{"formula": "hydroxylated monoclinic HfO2(-111) slab carrying 2.3 terminal OH groups, 2.3 bridging OH groups and 2.3 H2O molecules per square nanometer of surface", "case": "Mo atom (bonded to 6 F, and to 2 O of the surface) of intact adsorbed MoF6, adsorbed at a surface density of 0.76 × 10¹⁴ per cm²", "xc": "r2SCAN+rVV10", "remark": "a bond of the surface opens", "shortest Mo-F bond distance [angstrom]": 1.85, "longest Mo–F bond length [angstrom]": 2.15, "d_min(Mo_ads–O_surf) [angstrom]": 1.91, "Mo-O bond length to surface (max) [angstrom]": 2.08, "height relative to the topmost heavy atom of the surface before adsorption [angstrom]": 0.4}
{"formula": "bare SnO2 rutile (110) surface", "case": "Mo atom (in F5Mo; bonded to 5 F, and to O of the surface) of reacted MoF6 (split into F5Mo (on O and Sn) and F (on Sn)), adsorbed at a surface density of 0.78 × 10¹⁴ per cm²", "xc": "r2SCAN+rVV10", "remark": "other products may be lower", "shortest Mo-F bond distance [angstrom]": 1.80, "longest Mo–F bond length [angstrom]": 2.05, "interatomic distance of the Mo-O bond (adsorbate to substrate) [angstrom]": 1.82, "height relative to the topmost heavy atom of the surface before adsorption [angstrom]": 1.7}
{"formula": "GaN(0001) with 0.75 ML OH and 0.25 ML H2O together capping every top Ga atom", "case": "Mo atom (in F6Mo; bonded to 6 F, and to O of the surface) of reacted MoF6 (turned into F6MoO (with O from the slab, on Ga)), adsorbed at a surface density of 0.95 × 10¹⁴ per cm²", "xc": "r2SCAN+rVV10", "remark": "the slab has an unscreened polarization field; the surface is metastable, as it has a lower form; other products may be lower", "shortest Mo-F bond distance [angstrom]": 1.84, "longest Mo–F bond length [angstrom]": 2.16, "interatomic distance of the Mo-O bond (adsorbate to substrate) [angstrom]": 1.67, "height relative to the topmost heavy atom of the surface before adsorption [angstrom]": 1.7}